Calculated properties

freestanding (001)-oriented antipolar Pbca Hf₀.₅Zr₀.₅O₂ thin film with a thickness of 6 cation layers, indexed on a 10.0 × 5.2 × 5.1 Å cell, Hf and Zr in alternate planes, with 5 H2O taken up on each face per 53 Å² cell by r2SCAN+rVV10 (remark: this method missed its lab check; the bare film is only metastable) -> adsorption energy per H₂O relative to the bare film (negative if favorable) -1.645 eV